DFT results

formula	system	theory	remark	shortest nonbonded distance from H of the adsorbed species to O of the substrate surface [Å]
HfCp2Me2 adsorbed on 4H-SiC(0001), with one OH on each top Si atom	not dissociated, surface concentration 1.02E14 cm-2	r2SCAN+rVV10	an idealized termination	2.41